Calculated properties

Q: What does r2SCAN give for Ge₂Sn(0 0 1) in Cmcm (10.3 Å film, hydrogen-capped)?
A: The density of states within about 0.2 eV of the Fermi level is 0.041 states/eV per atom.

Q: What does LDA give for Ni₂Si₄Zr₃(0 1 0) in C2/m (7.8 Å film)?
A: The density of states within about 0.2 eV of the Fermi level is 0.517 states/eV per atom.

Q: What does PBEsol give for Hf₂In₃Mg(1 1 0) in P4/mmm (8.8 Å film)?
A: The density of states within about 0.2 eV of the Fermi level is 0.703 states/eV per atom.

Task: estimate the PET-OMat-S (machine-learned potential) result for the (001) surface of MnCo4Ge6 in I-42m (8.5 Å film).
Answer: surface energy 1.41 J/m²

Task: estimate the HSE06 result for Al substituting for Zn in BeZn3S4 in P-43m (1 in 12).
Answer: theoretical widest gap near the Fermi level 3.927 eV and theoretical gap between filled and empty levels 0.000 eV

Task: estimate the r2SCAN result for Ba5Ca in Amm2.
Answer: lattice constant a 7.252 Å, lattice constant b 4.387 Å and lattice constant c 23.15 Å

Q: What does PBEsol give for a film, in (0001) orientation, of Ge₃N₄ (germanium(IV) nitride) (about 8 Å thick, with P for the outermost N)?
A: The mean distance to the nearest neighbour is 1.839 Å, the height between the outermost atoms is 8.644 Å and the distance from a replaced site to the nearest atom of the rest of the film is 2.344 Å.

Task: estimate the rev-vdW-DF2 result for CFNSSn in Pnma.
Answer: formation energy -0.68 eV per atom

Task: estimate the SevenNet-l3i5 (machine-learned potential) result for MgPb2S2Se in P-3m1 (remark: without LO-TO splitting).
Answer: highest zone-center phonon frequency 237 cm⁻¹

Q: What does r2SCAN give for a neutral Biᵢ center in Bi₂IInSe₄ in C2/m (24-atom cell, from the pure elements)?
A: The formation energy is 2.05 eV.

Q: What does HSE06 give for CeRuSn(0 1 0) in C2/m (9.5 Å film) (remark: doubtful: it includes the strain energy of another functional's geometry)?
A: The surface energy is 1.20 J/m².

Q: What does PBEsol give for Cd substituting for Ga in WCr4Ga in F-43m (1 in 4)?
A: The density of states within about 0.4 eV of the Fermi level is 0.680 states/eV per atom.

Task: estimate the TM result for the (11-20) surface of Mg2InN in R-3m (6.4 Å film).
Answer: work function 3.65 eV

Q: What does optB88-vdW give for a neutral Zr-on-Pd antisite in ZrPdSb in Pnma (24-atom cell, from the pure elements) (remark: doubtful: it includes the strain energy of another functional's geometry)?
A: The formation energy is 1.23 eV.

Task: estimate the HSE06 result for AlScSe₂Te in Imm2.
Answer: theoretical band gap 1.34 eV

Q: What does HISS give for vanadium substituting for Nb in Al₃NbPd₂ in P4/mmm (1 in 4)?
A: The density of states within about 0.4 eV of the Fermi level is 0.258 states/eV per atom.